When the (001) Ni₇Si₈ surface (P2/m) (Si termination above 2 Ni) is calculated with DFT-r2SCAN, the E_vac − EF is 4.8 eV.
When the (021) TiV₂C surface (Cmcm) (Ti termination above V) is calculated with DFT-r2SCAN, the E_vac − EF is 4.2 eV.
We ran DFT-r2SCAN on the (001) surface of Cr3GeC (Cmcm) (ending in Cr over C) and found that its E_vac − EF is 4.4 eV.
We ran DFT-r2SCAN on the (114) tricopper silicide surface (I4/mmm) (Cu₃Si termination above Cu₃Si) and found that its E_vac − EF is 4.9 eV.
We ran DFT-r2SCAN on the (001) surface of V2FeGe (Ama2) (ending in V over Fe) and found that its E_vac − EF is 4.6 eV.
We ran DFT-r2SCAN on the (001) CoGa₅ surface (I4/mcm) (a half-occupied layer of Ga termination above 2 Ga) and found that its E_vac − EF is 4.3 eV.
We ran DFT-r2SCAN on the (0001) surface of YPd2Ga3 (P6/mmm) (ending in YPd2 over 3 Ga) and found that its E_vac − EF is 4.1 eV.
We ran DFT-r2SCAN on the (201̄) V₇Al₄₅ surface (C2/m) (Al termination above 4 Al) and found that its E_vac − EF is 4.4 eV.
When the (110) surface of FeZn13 (C2/m) (ending in Zn over 2 Zn) is calculated with DFT-r2SCAN, the E_vac − EF is 4.5 eV.
When the (001) SrNi₂Ge₂ surface (I4/mmm) (Ge termination above 2 Ni) is calculated with DFT-r2SCAN, the E_vac − EF is 4.7 eV.
When the (112̄1) MnNiP surface (P6̄2m) (2 P termination above 2 Mn) is calculated with DFT-r2SCAN, the E_vac − EF is 4.5 eV.
We ran DFT-r2SCAN on the (100) surface of L12 LaSn3 (Pm-3m) (ending in LaSn over 2 Sn) and found that its E_vac − EF is 3.3 eV.
We ran DFT-r2SCAN on the (100) surface of CuNiF5 (P-1) (ending in F over F and F) (remark: The work function lies outside the usual range, so it may be wrong) and found that its E_vac − EF is 9.1 eV.
When the (001) SrMg₉Ga₃ surface (C2/m) (2 Mg termination above 2 Mg and SrGa₂) is calculated with DFT-r2SCAN, the E_vac − EF is 3.8 eV.
We ran DFT-r2SCAN on the (010) MgMnV(PO₄)₂F₂ surface (P1̄) (O termination above F) and found that its E_vac − EF is 5.2 eV.
We ran DFT-r2SCAN on the (101̄1) Er₅Ge₃C surface (P6₃/mcm) (C termination above Er) and found that its E_vac − EF is 2.6 eV.